Computed values

Formula; Space group; Theory; Remark; Result
Sc₁₅Cs₇S₁₈; No. 148; r²SCAN+rVV10; the magnetic order is undecided; "largest atomic magnetic moment 0.03 Bohr magnetons; μ0M 0.01 T"
Ru₂Co₂Tb₂CaSrSi₄; No. 17; r2SCAN meta-GGA; 4f moments left out; "largest atomic magnetic moment 0.13 Bohr magnetons; μ0M 0.03 T; abs(P(EF)) 8 %; energetic preference for ferromagnetism over the lowest-lying alternative ordering 7.2 meV per magnetic atom"